{"formula": "C9Si7", "sg": "P3m1, trigonal", "xc": "LAK", "electronic density of states near the Fermi level (within about 0.4 eV) [states/eV per atom]": 0.142}